Task: estimate the the study of a defect (r2SCAN, against HSE06's band edges) result for the point defect Zn(Al) in tetragonal Al2 As2 Be1 Te2 Zn1 (space group P4̄2₁m, No. 113).
Answer: ΔEf of the defect at midgap under optimal growth conditions for its formation -0.19 eV

Task: estimate the the study of a defect (r2SCAN+rVV10, against HSE06's band edges, with one trapped carrier's self-interaction removed) result for the point defect Be(Al) in orthorhombic copper aluminum disulfide (space group Pmc2₁, No. 26).
Answer: ΔEf of the defect at midgap under optimal growth conditions for its formation -0.37 eV and E_peak of the acceptor emission 2.47 eV